Relaxed structures from a DFT study of AlHCp adsorbed on Al-terminated NiAl(100)

They can include metastable forms and reference structures, such as a clean host or a free molecule. Learned potentials proposed many of the starting structures, and made any amorphous part.

A slab (Al49C5H6Ni36), relaxed in rev-vdW-DF2 with the first 48 atoms held:
96
Lattice="10.3862 0 0 -3.9947 9.5872 0 0 0 25" pbc="T T F"
Al 1.997 0.4 6
Al 5.992 1.198 6
Al -0.399 1.997 6
Al 3.595 2.796 6
Al 7.59 3.595 6
Al 1.198 4.394 6
Al 5.193 5.193 6
Al -1.198 5.992 6
Al 2.796 6.791 6
Al 6.791 7.59 6
Al 0.399 8.389 6
Al 4.394 9.188 6
Ni 0 0 7.44
Ni 3.995 0.799 7.44
Ni 7.989 1.598 7.44
Ni 1.598 2.397 7.44
Ni 5.593 3.196 7.44
Ni -0.799 3.995 7.44
Ni 3.196 4.794 7.44
Ni 7.19 5.593 7.44
Ni 0.799 6.392 7.44
Ni 4.794 7.19 7.44
Ni -1.598 7.989 7.44
Ni 2.397 8.788 7.44
Al 1.997 0.4 8.881
Al 5.992 1.198 8.881
Al -0.399 1.997 8.881
Al 3.595 2.796 8.881
Al 7.59 3.595 8.881
Al 1.198 4.394 8.881
Al 5.193 5.193 8.881
Al -1.198 5.992 8.881
Al 2.796 6.791 8.881
Al 6.791 7.59 8.881
Al 0.399 8.389 8.881
Al 4.394 9.188 8.881
Ni 0 0 10.321
Ni 3.995 0.799 10.321
Ni 7.989 1.598 10.321
Ni 1.598 2.397 10.321
Ni 5.593 3.196 10.321
Ni -0.799 3.995 10.321
Ni 3.196 4.794 10.321
Ni 7.19 5.593 10.321
Ni 0.799 6.392 10.321
Ni 4.794 7.19 10.321
Ni -1.598 7.989 10.321
Ni 2.397 8.788 10.321
Al 6.002 1.215 11.747
Al 0.388 8.373 11.747
Al 1.995 0.4 11.779
Al -0.386 1.989 11.774
Al 3.594 2.798 11.778
Al 7.581 3.595 11.761
Al 1.212 4.385 11.774
Al 5.182 5.192 11.794
Al -1.202 6 11.761
Al 2.79 6.777 11.756
Al 6.787 7.601 11.794
Al 4.405 9.199 11.756
Ni -0.801 3.996 13.122
Ni 2.39 8.793 13.149
Ni 4.035 0.772 13.185
Ni 8.022 1.629 13.221
Ni 7.204 5.583 13.195
Ni 0.783 6.349 13.222
Ni 4.775 7.203 13.18
Ni 0.004 0.023 13.29
Ni 1.573 2.413 13.287
Ni 5.604 3.223 13.255
Ni 3.175 4.782 13.29
Ni -1.618 7.969 13.255
Al 2.041 0.392 14.596
Al 6.019 1.183 14.556
Al 3.618 2.759 14.596
Al 2.787 6.822 14.576
Al 0.425 8.371 14.556
Al 4.363 9.185 14.576
Al -0.415 2.01 14.746
Al 7.573 3.604 14.678
Al 1.18 4.403 14.747
Al 5.17 5.23 14.726
Al -1.213 6.005 14.678
Al 6.749 7.597 14.724
C -0.703 2.991 16.519
C 0.163 4.291 16.519
C 8.206 3.485 16.599
C -0.86 5.465 16.599
Al 6.578 5.999 16.963
H 7.56 2.775 17.143
H -0.451 6.333 17.143
C 8.25 4.886 17.23
H -0.442 2.354 17.381
H 0.852 4.295 17.382
H 5.744 6.561 18.215
H 8.385 4.796 18.333

A slab (Al49C5H6Ni36), relaxed in rev-vdW-DF2 with the first 48 atoms held:
96
Lattice="10.3862 0 0 -3.9947 9.5872 0 0 0 25" pbc="T T F"
Al 1.997 0.4 6
Al 5.992 1.198 6
Al -0.399 1.997 6
Al 3.595 2.796 6
Al 7.59 3.595 6
Al 1.198 4.394 6
Al 5.193 5.193 6
Al -1.198 5.992 6
Al 2.796 6.791 6
Al 6.791 7.59 6
Al 0.399 8.389 6
Al 4.394 9.188 6
Ni 0 0 7.44
Ni 3.995 0.799 7.44
Ni 7.989 1.598 7.44
Ni 1.598 2.397 7.44
Ni 5.593 3.196 7.44
Ni -0.799 3.995 7.44
Ni 3.196 4.794 7.44
Ni 7.19 5.593 7.44
Ni 0.799 6.392 7.44
Ni 4.794 7.19 7.44
Ni -1.598 7.989 7.44
Ni 2.397 8.788 7.44
Al 1.997 0.4 8.881
Al 5.992 1.198 8.881
Al -0.399 1.997 8.881
Al 3.595 2.796 8.881
Al 7.59 3.595 8.881
Al 1.198 4.394 8.881
Al 5.193 5.193 8.881
Al -1.198 5.992 8.881
Al 2.796 6.791 8.881
Al 6.791 7.59 8.881
Al 0.399 8.389 8.881
Al 4.394 9.188 8.881
Ni 0 0 10.321
Ni 3.995 0.799 10.321
Ni 7.989 1.598 10.321
Ni 1.598 2.397 10.321
Ni 5.593 3.196 10.321
Ni -0.799 3.995 10.321
Ni 3.196 4.794 10.321
Ni 7.19 5.593 10.321
Ni 0.799 6.392 10.321
Ni 4.794 7.19 10.321
Ni -1.598 7.989 10.321
Ni 2.397 8.788 10.321
Al 2.002 0.396 11.747
Al -0.399 2.008 11.737
Al 0.387 8.401 11.747
Al 6.002 1.207 11.764
Al 3.607 2.825 11.783
Al 7.583 3.592 11.769
Al 1.212 4.405 11.762
Al 5.181 5.17 11.802
Al -1.221 6.001 11.766
Al 2.8 6.759 11.762
Al 6.773 7.587 11.773
Al 4.418 9.175 11.765
Ni 0.049 0.045 13.233
Ni 3.977 0.806 13.2
Ni 8.036 1.585 13.244
Ni 1.622 2.386 13.164
Ni -0.831 4.017 13.241
Ni 7.18 5.589 13.239
Ni 0.761 6.441 13.18
Ni 2.423 8.784 13.171
Ni 5.588 3.175 13.268
Ni 4.751 7.112 13.253
Ni -1.645 8.016 13.256
Ni 3.254 4.787 13.451
Al 1.154 4.419 14.517
Al 6.028 1.142 14.589
Al -0.343 2.045 14.569
Al 7.596 3.564 14.621
Al -1.203 6.028 14.625
Al 2.709 6.896 14.596
Al 6.739 7.598 14.602
Al 0.387 8.427 14.567
Al 4.446 9.17 14.574
Al 1.999 0.386 14.686
Al 3.617 2.678 14.689
Al 5.337 5.161 14.787
Al 3.312 4.957 16.297
H 2.765 6.644 16.314
C 2.023 1.158 16.584
C 3.103 2.293 16.661
C 0.749 1.891 16.868
H -0.217 1.386 17.013
H 4.013 1.963 17.184
H 2.179 0.345 17.321
C 0.968 3.188 17.264
C 2.417 3.497 17.377
H 0.177 3.869 17.59
H 2.68 3.631 18.446

A slab (Al49C5H6Ni36), relaxed in rev-vdW-DF2 with the first 48 atoms held:
96
Lattice="10.3862 0 0 -3.9947 9.5872 0 0 0 25" pbc="T T F"
Al 1.997 0.4 6
Al 5.992 1.198 6
Al -0.399 1.997 6
Al 3.595 2.796 6
Al 7.59 3.595 6
Al 1.198 4.394 6
Al 5.193 5.193 6
Al -1.198 5.992 6
Al 2.796 6.791 6
Al 6.791 7.59 6
Al 0.399 8.389 6
Al 4.394 9.188 6
Ni 0 0 7.44
Ni 3.995 0.799 7.44
Ni 7.989 1.598 7.44
Ni 1.598 2.397 7.44
Ni 5.593 3.196 7.44
Ni -0.799 3.995 7.44
Ni 3.196 4.794 7.44
Ni 7.19 5.593 7.44
Ni 0.799 6.392 7.44
Ni 4.794 7.19 7.44
Ni -1.598 7.989 7.44
Ni 2.397 8.788 7.44
Al 1.997 0.4 8.881
Al 5.992 1.198 8.881
Al -0.399 1.997 8.881
Al 3.595 2.796 8.881
Al 7.59 3.595 8.881
Al 1.198 4.394 8.881
Al 5.193 5.193 8.881
Al -1.198 5.992 8.881
Al 2.796 6.791 8.881
Al 6.791 7.59 8.881
Al 0.399 8.389 8.881
Al 4.394 9.188 8.881
Ni 0 0 10.321
Ni 3.995 0.799 10.321
Ni 7.989 1.598 10.321
Ni 1.598 2.397 10.321
Ni 5.593 3.196 10.321
Ni -0.799 3.995 10.321
Ni 3.196 4.794 10.321
Ni 7.19 5.593 10.321
Ni 0.799 6.392 10.321
Ni 4.794 7.19 10.321
Ni -1.598 7.989 10.321
Ni 2.397 8.788 10.321
Al -0.405 1.972 11.731
Al 1.215 4.414 11.735
Al 2.004 0.382 11.752
Al 5.992 1.198 11.808
Al 3.612 2.798 11.75
Al 7.588 3.598 11.757
Al 5.197 5.192 11.754
Al -1.2 5.992 11.765
Al 2.779 6.815 11.781
Al 6.798 7.583 11.757
Al 0.398 8.388 11.783
Al 4.365 9.192 11.778
Ni 1.599 2.404 13.111
Ni -0.754 3.954 13.133
Ni 4.798 7.187 13.117
Ni 3.989 0.795 13.242
Ni 8.007 1.595 13.233
Ni 3.228 4.821 13.213
Ni 7.152 5.609 13.247
Ni 6.38 9.543 13.204
Ni 5.589 3.257 13.254
Ni 0.806 6.381 13.266
Ni -1.648 7.967 13.283
Ni 2.357 8.814 13.393
Al -0.362 1.995 14.549
Al 1.956 0.45 14.559
Al 3.545 2.803 14.569
Al 7.657 3.611 14.571
Al 1.212 4.36 14.557
Al -1.198 5.91 14.571
Al 0.299 8.353 14.628
Al 5.991 1.366 14.709
Al 5.192 5.198 14.727
Al 2.816 6.762 14.67
Al 6.789 7.582 14.723
Al 4.443 9.195 14.664
H 0.526 8.436 16.343
C 4.931 6.153 16.509
C 5.802 7.456 16.5
Al 2.125 9.206 16.511
C 3.453 6.646 16.61
C 4.786 8.633 16.614
H 2.81 5.936 17.156
H 5.201 9.492 17.166
C 3.53 8.03 17.276
H 5.201 5.522 17.374
H 6.496 7.454 17.359
H 3.624 7.965 18.377
